Calculated properties

compound	symmetry	system	method	remark	result
β-Si3N4	P63/m, hexagonal	Mn_i defect	r2SCAN with HSE06 band edges	a lower state may be missing; less sure for a partly filled d or f shell; the host's gap may be too narrow	transition level above valence band (+2/+1) 2.79 eV; transition level below conduction band (+2/+1) 2.98 eV; transition level above valence band (+1/0) 4.29 eV; transition level below conduction band (+1/0) 1.48 eV; transition level above valence band (0/-2) 5.08 eV; transition level below conduction band (0/-2) 0.69 eV
polar orthorhombic HfO2	Pca21, orthorhombic	(O_i–Si_Hf) defect complex, lowest-energy configuration for each charge state	HSE06	not checked against measurements	transition level above valence band (+1/0) 1.21 eV; pressure coefficient of the transition level's height above the valence band (+1/0) -4 meV/GPa; pressure coefficient of the transition level's depth below the conduction band (+1/0) 13 meV/GPa
diamond (C)	-	Co_C defect	G0W0@r2SCAN + r2SCAN relaxation energies	less sure for a partly filled d or f shell; the host's gap may be too narrow; not converged with the cell's size; not checked against measurements	transition level above valence band (+1/0) 2.33 eV
3C-SiC	F-43m, cubic	V_Si defect, net magnetization 1 μB (q = +1), 0 μB (q = 0)	r2SCAN	the same atoms are lower as another defect; may be a broken-symmetry spin state; the spin is unsure; one charge would lose its carrier to a band; depends on the cell's size; this method missed its lab check	transition level above valence band (+1/0) -0.09 eV; transition level below conduction band (+1/0) 1.82 eV